CoNiO4 (R-3m) was studied in PBE+D3(BJ), where its volume per atom equals 10.2 Å3/atom.
IrPt2PdSi4 (Pm) was studied in PET-OMAD-S (machine-learned potential), where its modulus of rigidity (Hill average) equals 78.36 GPa, its E_VRH equals 206.9 GPa, its Poisson's ratio (Hill) equals 0.320, its aggregate compressional wave velocity VP equals 5.091 km s⁻¹, its polycrystalline shear wave velocity equals 2.619 km s⁻¹ and its Debye temperature from elastic constants equals 357.6 K.
Within DFT-PBE, CuGaSTe (I2₁2₁2₁) is found to have a longest Te–neighbour distance in the first coordination sphere of 2.624 angstrom.
Within rigid-ion Morse (force field), ZrSi₂O₆ (C222) (under biaxial strain of +4.5% in the (010) plane) is found to have a volume per atom of 18.1 Å3/atom.
When AgGaTe2 (I-42d) is measured, a = 6.301, c = 11.96 Å (chalcopyrite, 298 K) and the density is 6.05 g/cm³ (chalcopyrite, X-ray). Within DFT-r2SCAN, AgGaTe₂ (silver gallium telluride) (I4̄2d) is found to have a unit cell dimension a of 6.356 angstrom, a c of 12.14 angstrom, a mass density of 5.862 g/cm³ and a mean distance to the closest neighbouring atom of 2.678 angstrom.
Within HSE06@PBE, BeLa2P2Te (P-6m2) is found to have a theoretical E_gap of 2.05 eV.
Within PET-MAD-S 1.6 (machine-learned potential), Al₆P₂As₃Sb (Cm) (under uniaxial strain of +1.6% in the [001] direction, other dimensions fixed) is found to have a strain energy per atom of 2.704 meV per atom and a longitudinal stress in uniaxial tension (+) or compression (−) of 2.302 GPa.
Within DFT-r2SCAN, Mg6SeTe5 (Cmmm) (+2.4% biaxial strain in the (001) plane) (remark: doubtful) is found to have a minimum optical phonon frequency ω_min at the Γ point (imaginary modes negative) of -97.85 cm-1.